Calculated properties

Compound  Symmetry  System  Method  Remark  Result
TiVGe  #139  -  DFT (PBEsol)  -  average DOS within approximately ±0.4 eV of the Fermi level 0.629 states/eV per atom
Ca2MgZn3  P63/mmc  neutral Ca vacancy, 36-atom cell  r2SCAN+D3(BJ)-ATM  -  average DOS within approximately ±0.4 eV of the Fermi level 0.509 states/eV per atom
Zr4RuRh  #123  neutral V_Rh, cell size N_atoms = 24  r2SCAN+rVV10  -  average DOS within approximately ±0.4 eV of the Fermi level 0.810 states/eV per atom
rock-salt ScS  -  B_S, x_B = 6.25%  OFR2  -  average DOS within approximately ±0.4 eV of the Fermi level 0.521 states/eV per atom
Ir3PtGe4  Pm  neutral Ir vacancy (site 1 of 3), 32-atom cell  hybrid DFT (HSE06)  -  average DOS within approximately ±0.4 eV of the Fermi level 0.236 states/eV per atom
half-Heusler MgNiSb  F-43m  Cd substituting for Mg, 1 in 8  rSCAN  -  average DOS within approximately ±0.4 eV of the Fermi level 0.455 states/eV per atom
ZrTiN  #12  -  vdW-DF3-opt2  -  average DOS within approximately ±0.4 eV of the Fermi level 0.774 states/eV per atom
Y2Au  #62  -  DFT (PBEsol)  -  average DOS within approximately ±0.4 eV of the Fermi level 0.856 states/eV per atom
Ta2WMo2Si3  C2/c  neutral Mo-on-Si antisite (next to 4 Mo, 2 Si and 4 Ta), 32-atom cell  DFT (PBEsol)  -  average DOS within approximately ±0.4 eV of the Fermi level 0.572 states/eV per atom
Y4ZnGa3  #25  Li_Ga (site 3 of 3), 1 in every 12 substituted  HSE12  -  average DOS within approximately ±0.4 eV of the Fermi level 0.600 states/eV per atom
TiVO3  #155  neutral Ti_V, cell size N_atoms = 40  MS0  not the ground state  average DOS within approximately ±0.4 eV of the Fermi level 0.176 states/eV per atom; spin polarisation of the electronic states near the Fermi level -54.17 %; net spin magnetization integrated over the cell 13 μ_B; largest local magnetic moment (spin contribution) 2.179 μ_B
Zr3AlC2 MAX phase  #194  La_Zr (6-fold site), 1 in every 24 substituted  r2SCAN+SOC  -  average DOS within approximately ±0.4 eV of the Fermi level 0.275 states/eV per atom